{"compound": "fluorinated monoclinic HfO2(-111), with 18.3 F per nm²", "system": "C atom (bonded to 2 H, O and C; C-O 1.47 Å, C-C 1.50 Å; one of 3 alike) of intact adsorbed Si(OEt)4, coverage 0.76 per nm²", "method": "r2SCAN+rVV10", "remark": "the surface is metastable, as it has a lower form; a bond of the surface opens", "length of the shortest carbon–hydrogen bond [Å]": 1.08, "maximum bond distance r_max(C–H) [Å]": 1.09, "height relative to the topmost heavy atom of the surface before adsorption [Å]": 2.0}
{"compound": "bare Cu2O(111)", "system": "C atom (in C4H10Al; bonded to 3 H and C, and to Cu of the surface; one of 2 alike) of reacted AlEt3 (split into C4H10Al (on Cu and O) and C2H5O (with O from the slab, with no bond to the surface)), coverage 0.81 per nm²", "method": "r2SCAN+rVV10", "remark": "another termination may be more stable; the surface is metastable, as it has a lower form; other products may be lower", "length of the shortest carbon–hydrogen bond [Å]": 1.09, "maximum bond distance r_max(C–H) [Å]": 1.13, "length of the C–C bond [Å]": 1.54, "C(adsorbate)-Cu(surface) bond distance [Å]": 2.23, "height relative to the topmost heavy atom of the surface before adsorption [Å]": 1.6}
{"compound": "bare Mo(110)", "system": "C atom (bonded to 3 H and C; one of 3 alike) of intact adsorbed tBuOH, coverage 0.89 per nm²", "method": "r2SCAN+rVV10", "length of the shortest carbon–hydrogen bond [Å]": 1.09, "maximum bond distance r_max(C–H) [Å]": 1.10, "length of the C–C bond [Å]": 1.51, "height relative to the topmost heavy atom of the surface before adsorption [Å]": 3.0}
{"compound": "clean (110) surface of RuAl", "system": "C atom (bonded to 3 H and Pt; one of 2 alike) of intact adsorbed Pt(MeCp)Me3, adsorbate coverage of 1.00 per nm²", "method": "r2SCAN+rVV10", "remark": "partly dissociated, with a bond stretched by over 18%; at best metastable, as a reacted form is lower", "length of the shortest carbon–hydrogen bond [Å]": 1.09, "maximum bond distance r_max(C–H) [Å]": 1.10, "bonded C–Pt distance [Å]": 2.09, "height relative to the topmost heavy atom of the surface before adsorption [Å]": 3.2}
{"compound": "Si0.5Ge0.5(100), with OH on each dimer's Si and H on its Ge, on alternate sides of the row", "system": "C atom (in C8H25HfN4; bonded to 3 H and N; C-N 1.46 Å; one of 2 alike) of reacted Hf(NMe2)4 (turned into C8H25HfN4 (with H from the slab, on O)), coverage 0.82 per nm²", "method": "r2SCAN+rVV10", "remark": "one random arrangement of the alloy; other products may be lower", "length of the shortest carbon–hydrogen bond [Å]": 1.09, "maximum bond distance r_max(C–H) [Å]": 1.10, "height relative to the topmost heavy atom of the surface before adsorption [Å]": 2.7}
{"compound": "bare (101) surface of anatase TiO2", "system": "C atom (in C2H6N; bonded to 3 H and N; one of 4 alike) of the adsorbed product of the step Hf(NMe2)3* → Hf(NMe2)2* + NMe2* (earlier: Hf(NMe2)4 dissociates at its bond to NMe2), adsorbate coverage of 0.86 per nm²", "method": "r2SCAN+rVV10", "remark": "the product may have lower forms", "length of the shortest carbon–hydrogen bond [Å]": 1.09, "maximum bond distance r_max(C–H) [Å]": 1.10, "bonded C–N distance [Å]": 1.46, "height relative to the topmost heavy atom of the surface before adsorption [Å]": 1.8}